DFT results

compound	symmetry	system	functional	remark	result
otherwise H-terminated Si(001)-(2×1)	-	reaction C2H2(g) → C2H2* (addition to dangling bonds; one C atom bonds to each site) at the two atoms of one dimer (bare Si and bare Si), lateral cell area of 2.36 nm²	HSE06-D3(BJ)//r2SCAN+rVV10 with a ωB97M-V cluster correction	not checked against measurements	energy of adsorption before reaction, with negative values for bound states -0.46 eV; reaction energy with the separated reactants as the zero of energy, to the product -3.08 eV
β-Si3N4(0001) with 6.0 NH2 and 6.0 NH per nm²	-	band of the symmetric C-H stretch of CH3 bonded to Si (2 modes per cell) at the reacting site after the step N-H* + SiMe3Cl → N-SiMe2Cl* + CH4, 1.5 nm² cell	DFT-PBEsol	the product may have lower forms	mean internuclear distance r of the bonds taking part in the stretch 1.104 angstrom
bare Ru(0001)	-	C atom (in C2H6N; bonded to 3 H and N; one of 2 alike) of the adsorbed product of the step Hf(NMe2)4 → Hf(NMe2)3* + NMe2*, coverage 0.99 per nm²	r2SCAN+rVV10	the product may have lower forms	C–H bond length 1.10 angstrom; C–N bond length 1.46 angstrom; vertical distance above the highest heavy atom of the adsorbate-free surface 2.7 angstrom
a free-standing (100) film of 3 cation layers cut from monoclinic (P21/c) HfO2	-	bare	r2SCAN+rVV10	not checked against measurements; it may have no barrier to the lower form; only metastable	mean cation–anion bond length in cation layer 1 (numbered from the higher-vacuum-level side) 2.077 angstrom; mean cation–anion bond length in cation layer 2 (numbered from the higher-vacuum-level side) 2.122 angstrom; mean cation–anion bond length in cation layer 3 (numbered from the higher-vacuum-level side) 2.016 angstrom
Cu(111) (bare) vs. AlN(0001) (top Al atoms: 75% NH₂, 25% NH₃)	-	initial uptake of dichlorobis(cyclopentadienyl)hafnium with no inhibitor, under 10 Pa of precursor	transition-state theory on r2SCAN+rVV10 (no better than guessing on published processes)	this method missed its lab check on sticking probabilities; first steps on ideal surfaces, not a film's selectivity; the limits are for a further step that takes 1 s or no time; this approach missed its lab check on selectivity; uptake on AlN may be too high; uptake on Cu(111) may be too high	lower bound on the base-10 logarithm of the uptake rate on Cu(111) relative to AlN at 150 °C 16.5; lower bound on the base-10 logarithm of the uptake rate on Cu(111) relative to AlN at 250 °C 11.2; lower bound on the base-10 logarithm of the uptake rate on Cu(111) relative to AlN at 350 °C 9.2; upper limit of log10 of the uptake rate on Cu(111) over that on AlN at 150 °C 19.7; upper limit of log10 of the uptake rate on Cu(111) over that on AlN at 250 °C 16.5; upper limit of log10 of the uptake rate on Cu(111) over that on AlN at 350 °C 14.3
indium gallium zinc oxide (InGaZnO₄)	P2/m, monoclinic	silver atom occupying a gallium lattice site, row-ordered Ga/Zn, charge state 0	DFT-r2SCAN	such values missed their lab check	initial-state O 1s core-level binding-energy shift relative to the perfect crystal (single atom 2.0 Å from the defect center, lower value of the 2 inequivalent sites at that distance) 0.72 eV; initial-state chemical shift of the oxygen 1s binding energy, referenced to the perfect lattice, for the atom with the higher value of 2 distinct kinds lying 2.0 Å from the centre of the defect 1.10 eV; average initial-state O 1s core-level shift (CLS, binding-energy scale) from pristine bulk for 2 atoms in the shell 2.2 Å from the defect center, lower in value of the shell's 2 environments -0.10 eV; initial-state chemical shift of the oxygen 1s binding energy, referenced to the perfect lattice, for the atom with the higher value of 2 distinct kinds lying 2.2 Å from the centre of the defect 0.02 eV; average change in oxygen 1s binding energy from its perfect-crystal value for 3 atoms 4.0 Å from the defect center (initial-state approximation) -0.15 eV; initial-state shift in O 1s core-electron binding energy (ΔCEBE) from its perfect-crystal value, for a single atom 4.1 Å from the defect center -0.12 eV
Sn(tBu)(NMe2)3 adsorbed on α-cristobalite SiO2(101) with 4.9 single silanols per nm²	-	coverage 0.61 per nm², intact	ωB97M-V//r2SCAN+rVV10	the same calculation in r2SCAN+rVV10 missed its lab check	binding energy to the surface (negative if bound) -1.24 eV
cubic yttrium sesquioxide	-	antimony atom occupying an yttrium lattice site, charge -2, on the Y site with 6 O at 2.25 to 2.33 Å, atom: O with 1 Sb at 2.11 Å and 3 Y at 2.20 to 2.32 Å, 2.1 Å from the defect	PBEsol ΔSCF on r2SCAN geometries	such values missed their lab check	E_B(O 1s) − E_B(O 1s, perfect crystal) -0.28 eV
single hydrogen atom at an oxygen vacancy site in a-In₂O₃	-	per-site values, averaged	DFT-r2SCAN	a learned potential made the glass; not checked against measurements; the RPA puts such levels lower in energy; only 7 of 21 sites gave a value; leaves out sites that trap nothing, so probably too deep for the whole film; some of its traps are shallow in r2SCAN, and may ionise in a larger cell	(+/-) level's depth below the conduction band minimum -1.27 eV; position of the +1/-1 charge-state transition below the conduction band bottom, once each charge state has taken any downhill hop -1.51 eV
amorphous In-Ga-Zn oxide (In:Ga:Zn = 3:1:2)	-	O atom (bonded to 2 In and 2 Zn; 3.59 Å from the defect) at an O vacancy (charge +2; the missing O was bonded to 2 In and 2 Zn; nearest metals Zn at 2.1 Å, In at 2.4 Å, In at 2.5 Å, Zn at 2.5 Å and In at 3.2 Å)	LAK on r2SCAN geometries	such values missed their lab check; a learned potential made the glass	¹⁷O quadrupolar coupling constant C_Q 3.19 MHz
a Si dangling bond (backed by two Si and one O) with P in place of the Si near the interface of Al2O3 on Si(001)	-	0.6 Å into the Si from interface 1, the upper (001) face of Si against Al2O3	DFT-r2SCAN	one site in one model; shallow levels aren't counted; the defect moves or rebonds away from this site	thermodynamically stable charge state with the Fermi level at the Si valence band maximum 0.00 e; stable charge state at the Si CBM -2 e
hydroxylated α-Al₂O₃(0001) slab carrying 15.3 bridging OH groups per square nanometer of surface	-	O atom (in a molecule with no bond to the surface; bonded to C; accepting 2 H bonds from O) of intact adsorbed acetylacetone (enol), surface coverage 0.73 nm⁻²	PBEsol ΔSCF on r2SCAN+rVV10 geometries	less sure, as electrons probably drifted into a level that the hole pulls down	O 1s BE (vs. E_vac of the adsorbate-free surface, one-point calibration to experiment) 536.49 eV; O 1s binding energy shift relative to the substrate peak 2.15 eV